First-principles data

- orthorhombic CuPdPtS4 (space group Imma): r2SCAN electrons per atom (filled shells, Cu 3d) 9.6, band centre from the Fermi level (filled shells, Cu 3d) -2.67 eV, electrons per atom (filled shells, Pd 4d) 8.7, band centre from the Fermi level (filled shells, Pd 4d) -3.91 eV, electrons per atom (filled shells, Pt 5d) 8.2, band centre from the Fermi level (filled shells, Pt 5d) -4.85 eV
- orthorhombic SrPdCu2Ga (space group Imm2): r2SCAN unscreened plasma energy of free electrons 5.05 eV, least unscreened plasma energy over polarisations 3.88 eV, lowest plasmon 11.63 eV, plasmonic quality −ε1/ε2 at 633 nm 0.88, sunlight absorbed by an opaque piece 31 %, daylight through a 10 nm film 37 %
- orthorhombic LaMg2GeN (space group Cmcm): r2SCAN volume 19 Å³ per atom
- orthorhombic Ba3LaSe4 (space group Cmmm): r²SCAN+rVV10 bulk modulus 48 GPa
- orthorhombic Sr2MgWN4 (space group Pmmn): r2SCAN quadrupole coupling size (Mg) 4.78 MHz, highest NQR line (Mg) 1.41 MHz, field gradient Vzz (W) -22.0 ×10²¹ V/m², field gradient's asymmetry (W) 0.04
- MgZr2Co2 (space group Immm): r2SCAN states at the Fermi level per eV per atom of its element (Zr 4d) 0.69, states at the Fermi level per eV per atom of its element (Co 3d) 0.40
- Tl2GaTiBr6 (space group P-1): r²SCAN+U+rVV10 formation energy -1.0 eV per atom
- rhombohedral KIrF6 (space group R-3): r2SCAN largest spin moment within a sphere 0.90 μB
- orthorhombic Sr2PbS3 (space group Immm): HSE06 theoretical least direct gap 2.94 eV, theoretical band gap with spin-orbit coupling 2.33 eV, theoretical least direct gap with spin-orbit coupling 2.33 eV
- orthorhombic FeTe2O5 (space group Pna21): r²SCAN+U distance to the next valence band of its spin 0.00 eV
- orthorhombic GaCrSe3 (space group Pnma): r2SCAN mean Bader basin volume (Ga) 14.4 Å³, mean Bader basin volume (Cr) 10.9 Å³, mean Bader basin volume (Se) 31.2 Å³
- RbSrBr2Cl (space group Cmcm): r²SCAN+rVV10 volume 34 Å³ per atom